DFT-PBEsol run on LiAgGa2Te4 in I-42m finished: bulk modulus = 39 GPa
SevenNet-l3i5 (machine-learned potential) run on SrSnP2O8 in P-3 finished: bulk modulus = 46 GPa
DFT-r2SCAN run on Na2MnSnS4 in I-4 finished: bulk modulus = 29 GPa
DFT-PBEsol run on ordered CaTe0.25Se0.75 in R-3m finished: bulk modulus = 49 GPa
PET-OMAD-S (machine-learned potential) run on BeAg2SiS4 in I-4 finished: bulk modulus = 76 GPa
DFT-PBEsol run on ScInGaN3 in P3m1 finished: bulk modulus = 203 GPa
MACE-MPA-0 (machine-learned potential) run on In3Al2N2Sb3 in R3m finished: bulk modulus = 56 GPa
DFT-PBEsol run on MoNb2Al9 in Fmmm finished: bulk modulus = 138 GPa
DFT-PBEsol run on LiCuH in P4/mmm finished: bulk modulus = 70 GPa
DFT-PBEsol run on YAuO2 in R-3m finished: bulk modulus = 126 GPa
DFT-PBEsol run on Sc2RuSn in P4/mmm finished: bulk modulus = 92 GPa
DFT-r2SCAN run on Rb2HfBr6 in I4/m finished: bulk modulus = 12 GPa
PET-OMat-S (machine-learned potential) run on InTiAl2Sb4 in I-4 finished: bulk modulus = 46 GPa
DFT-PBEsol run on Cu3ScAl2O6 in C2/m finished: bulk modulus = 168 GPa
DFT-r2SCAN run on ScTi in Pmma finished: bulk modulus = 77 GPa
DFT-r2SCAN run on Au6ZnCu2 in P-1 finished: bulk modulus = 147 GPa
DFT-PBEsol run on CaInP in P3m1 finished: bulk modulus = 45 GPa
MACE-MPA-0 (machine-learned potential) run on Ni3In2Sn in P6/mmm finished: bulk modulus = 105 GPa
DFT-PBEsol run on Nb4Ag3 in P6/mmm finished: bulk modulus = 173 GPa
SevenNet-0 (machine-learned potential) run on K3HF2 in Immm finished: bulk modulus = 27 GPa
DFT-PBEsol run on Sr2SeF2 in I4/mmm finished: bulk modulus = 55 GPa
PET-MAD-S 1.6 (machine-learned potential) run on Ra4BiP3H4 in R3m finished: bulk modulus = 29 GPa
DFT-PBEsol run on ZrNiCu4 in F-43m finished: bulk modulus = 170 GPa
optB88-vdW run on Cu2HgSnSe2Te2 in Fmm2 finished: bulk modulus = 45 GPa